Computed values

Y3Co2In3 [P-62m] by DFT-PBEsol => density of states within about 0.2 eV of the Fermi level 0.868 states/eV per atom
ZrSeTe [P2/m] by rev-vdW-DF2 (remark: doubtful: it relaxed to a cell whose proportions differ from the given one's by over 8%) => volume 27.8 Å³ per atom
Mg2PtPd3 [Cmmm], +2.25% biaxial strain in the (001) plane, other dimensions held by DFT-r2SCAN => density of states within about 0.2 eV of the Fermi level 0.410 states/eV per atom, energy relative to the unstrained cell 13.26 meV/atom, mean in-plane stress, positive in tension 5.818 GPa
Ba4Sb2S [I4/mmm] by DFT-r2SCAN => volume 43.9 Å³ per atom